DFT results

niobium telluride Nb₃Te₄ [C2/m]
functional: DFT-r2SCAN
average Bader volume of Nb: 16.6 Å³
average Bader volume of Te: 31.1 Å³

C₂₄H₂₈Nd₂O₂₆ [P1̄]
functional: r2SCAN+rVV10
average Bader volume of Nd: 15.8 Å³
average Bader volume of H: 2.7 Å³
average Bader volume of C: 7.9 Å³
average Bader volume of O: 16.4 Å³

Dy2Hf2Mo7O28 [C2/c]
functional: DFT-r2SCAN
average Bader volume of Dy: 13.1 Å³
average Bader volume of Hf: 10.1 Å³
average Bader volume of Mo: 11.3 Å³
average Bader volume of O: 17.8 Å³

CeLiSbO [P4/nmm]
functional: DFT-r2SCAN
average Bader volume of Li: 3.9 Å³
average Bader volume of Ce: 18.8 Å³
average Bader volume of Sb: 46.5 Å³
average Bader volume of O: 12.5 Å³